hafnium iron germanide HfFeGe (No. 129) by MACE-MPA-0 (machine-learned potential) => elastic constant C44 47.10 GPa, isotropic Poisson ratio (VRH) 0.310, polycrystalline P-wave velocity 4.408 km s⁻¹, transverse wave speed cT in a polycrystalline solid 2.311 km s⁻¹, Debye temperature from elastic constants 307.2 K